{"formula": "molybdenum (Mo)", "sg": "Im-3m, #229", "case": "substitutional S on the Mo site at the 1/2⟨111⟩ edge dislocation, Burgers vector 1/2⟨111⟩, line along ⟨112⟩, glide plane (110), one defect per 7.7 Å of line", "xc": "r²SCAN on PBEsol geometries", "remark": "this method missed its lab check in other metals", "segregation energy to the dislocation, sign chosen so that positive means attraction [eV]": 2.07}